1. GaN (gallium nitride), Cd-Cd pair (Cd_Ga–Cd_Ga), total spin moment of 1 μB in the -1 charge state and 0 μB in the -2 charge state: DD-r²SCAN (remark: the pair isn't bound at some charges; such values missed their lab check) ΔE_rel at q = -1, initial geometry q = -2 0.40 eV, Huang–Rhys factor S for relaxation in charge state -1 from the geometry of charge state -2 9.4, effective mode energy in charge state -1, one-dimensional -1/-2 configuration coordinate 33 meV, ΔE_rel at q = -2, initial geometry q = -1 0.46 eV, Huang–Rhys factor S for relaxation in charge state -2 from the geometry of charge state -1 10, effective mode energy in charge state -2, one-dimensional -1/-2 configuration coordinate 37 meV
2. AlN (aluminum nitride), Zn-H pair (Zn_Al–H_i), net magnetization 0 μB (q = 0), 1 μB (q = -1), metastable geometry for q = 0: DFT (r2SCAN) (remark: one charge is never the lowest (negative U); from an extrapolated curve; such values missed their lab check) ΔE_rel at q = -1, initial geometry q = 0 4.87 eV